Simulation summary

formula; symmetry; system; method; remark; result
Fe3Sn; Fm-3m; neutral Sn vacancy, 32-atom cell; revTPSS; -; "density of states within about 0.4 eV of the Fermi level 0.672 states/eV per atom; spin polarisation near the Fermi level -26.70 %; net spin moment of the cell 56.26 μB; largest spin moment on one atom 2.688 μB"
LuRu2Si2; I4/mmm; -; DFT-PBEsol; -; density of states within about 0.4 eV of the Fermi level 0.482 states/eV per atom
ordered Mo₃Ga₀.₅Al₀.₅; Pm3̄; neutral Ga-site vacancy (V_{Ga}), 32-atom cell; DFT-PBEsol; doubtful: the average over energy may be far from the value at the Fermi level itself, and can even change the other way; density of states within about 0.4 eV of the Fermi level 0.465 states/eV per atom
HfZr₂TiN₄; R3m; neutral Ti-site vacancy (V_{Ti}), 32-atom cell; DFT-PBEsol; -; density of states within about 0.4 eV of the Fermi level 0.291 states/eV per atom